Formula, Case, Functional, Remark, Result
amorphous InGaZnO4 (cooled at 270 K/ps), "O atom (neighbours Ga at 1.91 Å (which has 4 O), Ga at 1.91 Å (3 O), Zn at 2.06 Å (4 O), In at 2.39 Å (6 O); 3.64 Å from the defect) at an O vacancy holding one H (charge 0; as H on metal; the missing O was bonded to 1 In, 1 Ga and 2 Zn; nearest metals Ga at 1.8 Å, Zn at 2.1 Å, In at 2.4 Å, Zn at 2.6 Å and Ga at 2.6 Å)", LAK on r2SCAN geometries, a learned potential made the glass; this form is never the stable one in HSE06, net s spin on the atom (in its PAW sphere) 0.004 electrons; net p spin on the atom (in its PAW sphere) 0.052 electrons
a-GaZnO (Ga:Zn = 1:2), "Zn atom (neighbours O at 1.93, 1.97, 2.07 and 2.07 Å; nearest metal Ga at 2.87 Å; 1.84 Å from the defect) at an O vacancy (charge +1; the missing O was bonded to 2 Ga and 1 Zn; nearest metals Zn at 1.8 Å, Ga at 1.9 Å, Ga at 2.3 Å, Zn at 2.8 Å and Ga at 3.4 Å)", LAK on r2SCAN geometries, a learned potential made the glass; it may ionize in a larger cell; this form is never the stable one in HSE06, net s spin on the atom (in its PAW sphere) 0.007 electrons; net p spin on the atom (in its PAW sphere) 0.005 electrons; net d spin on the atom (in its PAW sphere) 0.009 electrons